Q: What does PBEsol give for AgPbBr3 (Pm) (+2.4% biaxial strain in the (001) plane) (remark: without LO-TO splitting)?
A: The highest zone-center phonon frequency is 154 cm⁻¹.

Q: What does PET-OMat-S (machine-learned potential) give for Ag2Au3Zn (P4/mmm) (remark: without LO-TO splitting)?
A: The highest zone-center phonon frequency is 162 cm⁻¹.

Task: estimate the PBEsol result for V3Mo (Fm-3m) (remark: without LO-TO splitting).
Answer: highest zone-center phonon frequency 288 cm⁻¹

Task: estimate the PET-MAD-S 1.6 (machine-learned potential) result for WNbCSn (P-6m2) (remark: without LO-TO splitting).
Answer: highest zone-center phonon frequency 592 cm⁻¹

Task: estimate the HSE06 result for HfZr2Pd (P4/mmm) (remark: without LO-TO splitting).
Answer: highest zone-center phonon frequency 174 cm⁻¹

Q: What does r²SCAN give for Cs2SeSO5 (P1) (remark: without LO-TO splitting)?
A: The highest zone-center phonon frequency is 1108 cm⁻¹.

Task: estimate the SevenNet-l3i5 (machine-learned potential) result for δ′-niobium mononitride (P6_3/mmc) (uniaxial strain ε = -1.6% along [0001]) (remark: without LO-TO splitting).
Answer: highest zone-center phonon frequency 612 cm⁻¹

Task: estimate the vdW-DF-C09 result for BI3 (P63/m) (at 2 GPa) (remark: without LO-TO splitting).
Answer: highest zone-center phonon frequency 681 cm⁻¹

Task: estimate the PET-OMat-S (machine-learned potential) result for HgGa4As4Te (R3m) (remark: without LO-TO splitting).
Answer: highest zone-center phonon frequency 251 cm⁻¹

Task: estimate the PET-MAD-S 1.6 (machine-learned potential) result for KCaScF6 (P-6) (remark: without LO-TO splitting).
Answer: highest zone-center phonon frequency 444 cm⁻¹

Q: What does HISS+SOC give for MgGeP2 (I-42d) (+2% biaxial strain in the (100) plane, other dimensions held) (remark: without LO-TO splitting)?
A: The highest zone-center phonon frequency is 386 cm⁻¹.

Q: What does r²SCAN give for SrAgSCl (P4/nmm) (uniaxial strain ε = +1.2% along [001]) (remark: without LO-TO splitting)?
A: The highest zone-center phonon frequency is 274 cm⁻¹.